DFT results

compound & space group & method & remark & energy relative to the P3m1 order with 7% unlike pairs [meV/atom] \\
\hline
W$_2$SeTe$_3$ & P$\bar{3}$m1 & PET-OMat-S (machine-learned potential) & doubtful: it includes the strain energy of another functional's geometry & -0.223 \\